Simulation summary

Task: estimate the PET-OMat-S (machine-learned potential) result for BiSbMnFeO₆ (R3, #146) (remark: doubtful: the cell and its end members may not have kept one structure).
Answer: formation energy referenced to the R3 phases of Bi₂MnFeO₆ and Sb₂MnFeO₆ 3.244 meV per atom